DFT results

| formula | space group | system | theory | remark | result |
|---|---|---|---|---|---|
| O6 Pd1 Rh1 Sr1 | P312, no. 149 | - | r²SCAN | - | magnetic moment per atom 0.33 μB per atom |
| Ge2 Hf1 O8 Si1 | Pmmm, no. 47 | - | vdW-DF3-opt2 | - | CBM effective mass 0.30 m0 |
| C1 Cr2 N1 | Ama2, no. 40 | - | PET-OMat-S (machine-learned potential) | - | highest phonon frequency at q = 0 for the cell used in the calculation 703.3 cm-1; ΔE vs. P-6m2 order 4.523 meV/atom |
| Br6 Mn1 Ti1 | R-3, no. 148 | - | SCAN | doubtful | CBM effective mass 1.37 m0 |
| Se1 Te7 W4 | Cm, no. 8 | - | r2SCAN+rVV10 | - | CBM effective mass 0.62 m0 |
| SrPd2GaAl | I-4m2 | - | HSE | - | average DOS within approximately ±0.2 eV of the Fermi level 0.409 states/eV per atom |
| 2H-InAgO2 | P63/mmc | - | WC | doubtful: the gap is so narrow that the bands may be inverted | CBM effective mass 0.29 m0 |
| Ba1 P10 Si7 | P1, no. 1 | (001)-plane biaxial strain: +1.6%, cell clamped out of plane | GGA-PBEsol | doubtful | m_h* (harmonic average over directions) 1.027 m0 |